formula & symmetry & system & method & remark & surface energy [J/m2] \\
\hline
tetragonal CaPd4P2(001) surface & P4_2/mnm, no. 136 & 7.4 Å film & rev-vdW-DF2 & doubtful: it includes the strain energy of another functional's geometry & 1.50 \\
tetragonal RuIr(110) surface & I4_1/amd, no. 141 & 6.7 Å film & MS-PBEl & doubtful: it includes the strain energy of another functional's geometry & 3.31 \\